Computed values

CuNb2Sb3 (space group P-4m2, no. 115) (uniaxial strain ε = -0.75% along [001]) was studied in PET-MAD-S 1.6 (machine-learned potential), where its ΔE vs. the undeformed cell equals 0.525 meV per atom and its longitudinal stress in uniaxial tension (+) or compression (−) equals -1.152 GPa.

Within DFT-PBEsol, GaAl3As4 (space group P-43m) (+1.5% biaxial strain in the (001) plane) is found to have a ΔE vs. the undeformed cell of 3.318 meV per atom and a direction-averaged in-plane stress σ_ip (positive for tension) of 1.548 GPa.

orthorhombic lanthanum gallate (biaxially strained by -1.5% in the (001) plane) was studied in DFT-PBEsol, where its ΔE vs. the undeformed cell equals 4.359 meV per atom and its direction-averaged in-plane stress σ_ip (positive for tension) equals -4.058 GPa.

Within AM05, Zn2GeSiN4 (space group I-42m, no. 121) (uniaxial strain ε = -2% along [001]) is found to have a ΔE vs. the undeformed cell of 2.711 meV per atom and a longitudinal stress in uniaxial tension (+) or compression (−) of -3.826 GPa.